Calculated properties

compound  case  method  remark  log10 θ_eq of the intact molecule at 250 °C, neglecting reactions
a-SiO2 with a surface OH coverage of 4.1 per nm²  pentakis(dimethylamido)tantalum adsorbed on a full inhibitor layer of acetic acid (bound by AcOH + OH* → C2H3O2* + H2O; 3.4 per nm²), 1.45 nm² cell, gas at 10 Pa  transition-state theory on r²SCAN+rVV10  not checked against measurements; one patch of a glass that a learned potential made; the slab has a lower form; with estimated vibrations  -11.9
bare Ru(0001) surface  ethanol adsorbed, 1.01 nm² cell, gas at 10 Pa  transition-state theory on r²SCAN+rVV10  -  -3.0